We ran r2SCAN + harmonic transition-state theory on a Si dangling bond (backed by three Si, a centre of the Pb family) near the interface of SiO2 on (001) silicon (model 2) (1.1 Å into the Si from interface 1, total charge +1, reaction: Si-H → bare Si + H in a nearby bond) (remark: one path at one site in one model; only H's modes are counted; no tunnelling; the same calculation in HSE06 missed its lab check) and found that its kinetic isotope effect on the reverse rate, hydrogen over deuterium (at 125 °C) is 1.7 and its kinetic isotope effect on the reverse rate, hydrogen over deuterium (at 400 °C) is 1.6.
When an O vacancy near the interface of amorphous Hf0.5Zr0.5O2 on amorphous SiO2 (1.2 Å into the amorphous Hf0.5Zr0.5O2 from interface 1, total charge 0, reaction: the O vacancy + H2 → 2 H on its cations) is calculated with r2SCAN + harmonic transition-state theory (remark: one path at one site in one model; the H2 is bound to the site; only H's modes are counted; no tunnelling; not checked against measurements), the kinetic isotope effect on the reverse rate, hydrogen over deuterium (at 125 °C) is 1.8 and the kinetic isotope effect on the reverse rate, hydrogen over deuterium (at 400 °C) is 1.5.
We ran r2SCAN + harmonic transition-state theory on a Si dangling bond (backed by one Ge, one O and one Si) near the interface of HfO2/SiO2 on Si0.5Ge0.5(001) strained to Si (0.7 Å into the Si0.5Ge0.5 from interface 1, the upper (001) face of Si0.5Ge0.5 against SiO2, total charge +1, reaction: Si-H → bare Si + H in a nearby bond) (remark: one path at one site in one model; only H's modes are counted; no tunnelling; the same calculation in HSE06 missed its lab check) and found that its kinetic isotope effect on the reverse rate, hydrogen over deuterium (at 125 °C) is 1.8 and its kinetic isotope effect on the reverse rate, hydrogen over deuterium (at 400 °C) is 1.5.
We ran r2SCAN + harmonic transition-state theory on a Si dangling bond (backed by two N and one O) near the interface of SiO2 on Si3N4 (0.7 Å into the amorphous Si3N4 from interface 2, total charge +1, reaction: Si-H → bare Si + H on a nearby anion) (remark: one path at one site in one model; only H's modes are counted; no tunnelling; not checked against measurements) and found that its kinetic isotope effect on the reverse rate, hydrogen over deuterium (at 125 °C) is 4.2 and its kinetic isotope effect on the reverse rate, hydrogen over deuterium (at 400 °C) is 2.5.
We ran r2SCAN + harmonic transition-state theory on an O vacancy near the interface of amorphous La2O3 on amorphous HfO2 (0.5 Å into the amorphous La2O3 from interface 1, total charge +2, reaction: among the atoms of H in the O vacancy + H on a nearby anion, a step that breaks La-O, La-O, La-O, La-O, La-H, Hf-O, Hf-H and O-H and forms La-H, La-O, La-O, La-O, La-H, La-H, O-H, Hf-O and Hf-H) (remark: one path at one site in one model; a more direct path may be much lower; may include a change elsewhere in the stack; only H's modes are counted; no tunnelling; not checked against measurements) and found that its kinetic isotope effect on the reverse rate, hydrogen over deuterium (at 125 °C) is 2.5 and its kinetic isotope effect on the reverse rate, hydrogen over deuterium (at 400 °C) is 1.9.